r²SCAN-D4//ωB97X-D3(BJ) predicts that the gas-phase reaction e + CrCl3 → CrCl2 + Cl⁺ + 2e (remark: not checked against measurements) has a thermochemical threshold energy at 0 K of 16.32 eV.
r²SCAN+rVV10 predicts that a surface O atom (bonded to 2 Si, and to Al of the adsorbate; 1.5 Å below the adsorbate-free surface's top heavy atom) beside intact adsorbed AlCl3 on amorphous SiO2 with 4.1 Si-CH3 per nm² (coverage 0.69 per nm²) (remark: one small patch, and a learned potential made the glass) has a shortest bond length O-Si of 1.66 Å, a longest bond length O-Si of 1.70 Å and a bond length O-Al (to the adsorbate) of 1.93 Å.
PBEsol on rescaled r²SCAN geometries predicts that a free-standing wire, 1.33 nm across and running along [111], of cubic RhAl in Pm-3m, No. 221 (54 atoms per unit cell, composition Al27Rh27, T = 300 K, transport along the wire axis) (remark: not checked against measurements) has a ballistic conductance (Fermi level shifted by -0.2 eV) of 5.48 G₀, a ballistic conductance (Fermi level shifted by -0.1 eV) of 5.02 G₀, a ballistic conductance (Fermi level shifted by +0.1 eV) of 6.73 G₀ and a ballistic conductance (Fermi level shifted by +0.2 eV) of 3.97 G₀.
optB88-vdW//r²SCAN+rVV10 gives HfI4 adsorbed on a full inhibitor layer of ethanol (bound by EtOH → C2H5O* + ½ H2; 6.7 per nm²) on bare W(110) (1.48 nm² cell) (remark: not checked against measurements) a molecular adsorption energy (negative if bound) of -0.75 eV.
transition-state theory on optB88-vdW//r²SCAN+rVV10 predicts that the reaction TaCl5 → TaCl4* + Cl* at a full inhibitor layer of aniline (bound by aniline → C6H6N* + ½ H2; 5.4 per nm²) on clean copper (111) surface (A = 1.48 nm², P = 10 Pa) (remark: not checked against measurements; a surface atom is drawn up, over an unknown barrier; from a constrained structure, not a true saddle; its electronic state is in doubt; the final products' energy is unknown; with estimated vibrations) has a log10 of the net rate per site in s⁻¹, ignoring competing reactions (250 °C) of -19.1, a log10 of the net rate per site in s⁻¹, ignoring competing reactions (400 °C) of -14.9 and a log10 of the net rate per site in s⁻¹, ignoring competing reactions (550 °C) of -12.2.
HISS predicts that W substituting for In, with extra H, close to the interface of amorphous Al2O3 with bixbyite-type In2O3(001) (depth into In2O3 (bixbyite) from interface 1: 0.9 Å) (remark: one site in one model; the passivant doesn't stay bonded at the defect; its depth differs with its charge; the same calculation in HSE06 missed its lab check) has a transition level above valence band of bixbyite In2O3 (+4/+3) of 2.71 eV.
ωB97M(2)//PBE0-D3(BJ) predicts that the gas-phase reaction SiF3(OtBu) → SiF3(OH) + Me2C=CH2 (remark: not checked against measurements) has an activation enthalpy at 298 K (one step) of 206.9 kJ/mol.
CCSD(T)//PBE0-D3(BJ) predicts that the gas-phase reaction WCl5(NH3) → WCl5 + NH3 (remark: spin-orbit coupling is treated only roughly) has a bond dissociation enthalpy at 298 K of 113.4 kJ/mol.
r²SCAN+rVV10 predicts that a C atom (bonded to O and 2 C, and to Rh of the surface; C-O 1.36 Å, C-C 1.47 to 1.51 Å, C-surface Rh 2.16 Å) of intact adsorbed acetylacetone (enol) on adsorbate-free Rh(111) (at a coverage of 1.01/nm²) has a height above the adsorbate-free surface's top heavy atom of 2.1 Å.
r²SCAN on r²SCAN+rVV10 geometries predicts that a surface O atom (bonded to 5 Al; 2.2 Å below the adsorbate-free surface's top heavy atom) beside reacted ZnEt2 (split into C2H5Zn (on O) and C2H5 (on Al)) on pristine α-Al2O3(0001) (at a coverage of 0.73/nm²) (remark: other products may be lower) has a Bader charge of O (ground state) of -1.70 e and a Bader charge of O (with the core hole, counting its charge) of -0.99 e.
RPBE//rev-vdW-DF2 gives Ru(10-11) with adsorbed CH3NC(CH3)O (remark: the same calculation in rev-vdW-DF2 missed its lab check) a formation energy (against CH4(g), NH3(g), H2O(g) and H2(g)) of 3.44 eV.
r²SCAN predicts that an O atom (bonded to 4 In; 3.98 Å from the defect) at an O vacancy holding one H (charge -1; as H on metal; the missing O was bonded to 2 In and 2 Zn; nearest metals In at 1.7 Å, Zn at 1.8 Å, In at 2.1 Å, Zn at 2.3 Å and Ga at 3.4 Å) in amorphous InGaZnO4 with a low mass density of 5.24 g cm⁻³ (remark: not checked against measurements; a learned potential made the glass; it may ionize in a larger cell; metals trap two of the electrons, and in HSE06 such forms are almost never as stable as charge +1; without the cell's charged background, about 0.2 eV higher per unit of positive charge; with the core hole its sign may differ) has an initial-state O 1s binding-energy shift (relative to its element's mean in the defect-free film) of -0.44 eV and an initial-state O 1s binding-energy shift (relative to the same atom without the defect) of -0.14 eV.
r²SCAN+rVV10 gives a top Al atom (originally bonded to 5 F) carrying 1 N2H4 on α-AlF3(01-12) (CN = 5 site) (1.92 nm^2 surface supercell) a Bader charge of the Al atom of 2.64 e, a total Bader charge of the ligands of 0.06 e, an outward displacement of the Al atom of 0.20 Å, a length of the Al atom's shortest bond to the surface of 1.79 Å and a number of the Al atom's remaining bonds to the surface of 5.
r²SCAN+rVV10 gives the reaction Ru(tmm)(CO)3 → Ru(tmm)(CO)2* + CO* (Ru(tmm)(CO)3 = tricarbonyl(trimethylenemethane)ruthenium) at a full inhibitor layer of (dimethylamino)trimethylsilane (bound by SiMe3(NMe2) → SiC5H14N* + ½ H2; 2.0 per nm²) on clean cobalt (0001) surface (simulation cell cross-section 1.47 nm²) (remark: the inhibitors move aside, over an unknown barrier) a Bader charge of the reacting Ru atom at the transition state of 0.63 e and a Bader charge of the reacting C atom at the transition state of 0.57 e.
r²SCAN+rVV10 gives the reaction O-H* + SiMe3(NMe2) → O-SiMe3* + HNMe2 (SiMe3(NMe2) = (dimethylamino)trimethylsilane) on hydroxylated monoclinic ZrO2(-111), with 4.5 bridging OH per nm² (1.33 nm² cell) (remark: this method missed its lab check on barriers) a transition-state energy (relative to the separated reactants) of -0.32 eV.
rev-vdW-DF2//r²SCAN+rVV10 gives the reaction GeH4(g) → GeH3* + H* (dissociative adsorption) at facing atoms of two dimer rows (bare Si and bare Si) on 2×1 reconstruction of the clean Si(001) surface (periodic surface cell, 2.36 nm²) (remark: not checked against measurements; a state with two lone dangling bonds may have a lower, spin-polarized form) a reaction energy (from the separated reactants to the product) of -1.75 eV.
GGA-PBEsol predicts that the Σ17(530)[001] symmetric tilt grain boundary of fcc gold (remark: the same calculation in r2SCAN missed its lab check) has a grain boundary energy of 0.540 J/m².
dielectric-dependent range-separated hybrid r²SCAN predicts that an adatom of Cl on free-standing monolayer antimonene (buckled honeycomb) has a most stable charge with Fermi level in mid gap of -1 e, a highest stable charge of 1 e and a lowest stable charge of -1 e.
r²SCAN+rVV10 predicts that an M-phase (P21/c) HfO2 (-111) film with 5 layers of metal ions and vacuum on both sides (1×2 surface cell, no adsorbates) (remark: not checked against measurements) has a mean bond length in cation layer 1 (counted from the surface, mean of both faces) of 2.106 Å, a mean bond length in cation layer 2 (counted from the surface, mean of both faces) of 2.125 Å and a mean bond length in cation layer 3 (counted from the surface, mean of both faces) of 2.124 Å.
r²SCAN+rVV10 gives Pca2₁ ZrO2 with 3.12% Mg on cation sites, compensated by vacancies on 1.56% of O sites ((001)-oriented film at -1% biaxial strain, single Zr31MgO63 special quasirandom structure) a volume per cation site of 33.43 Å³, a mean polar displacement of the anions from their fluorite sites of 0.282 Å and a mean in-plane stress (positive if tensile) of -4.6 GPa.
r²SCAN+rVV10 predicts that epitaxial Ti strained to the in-plane lattice of Al(110) (3 ML film) has a work function of 3.36 eV, a shortest distance from the first layer to substrate Al of 2.82 Å, a magnitude of the top layer's Hirshfeld spin moment per atom of 0.45 μB and a top layer's d-band centre relative to the Fermi level of 1.10 eV.
RPBE on r²SCAN+rVV10 geometries predicts that one Cu atom on free-standing pristine monolayer h-BN, at 4% biaxial tension (remark: not checked against measurements) has a barrier to pass through the sheet from where it lands of 5.55 eV.
DFT-LDA predicts that polar orthorhombic (Pca21) Hf0.5Zr0.5O2 with Y on 6.25% of the cation sites, Ga on 6.25% of the cation sites and compensating vacancies on 3.12% of the O sites (stress-free, one quasi-random Hf14Zr14Y2Ga2O62 cell) (remark: not checked against measurements) has a Hill bulk modulus of 211 GPa and a Hill shear modulus of 85 GPa.
r²SCAN+rVV10 gives Pt(MeCp)Me3 adsorbed on bare β-Ga2O3(010) (molecular adsorption, coverage 0.73 nm⁻²) (remark: not checked against measurements; partly dissociated, with a bond stretched by over 18%; the surface is metastable, as it has a lower form) an adsorption energy (negative if bound) of -1.72 eV.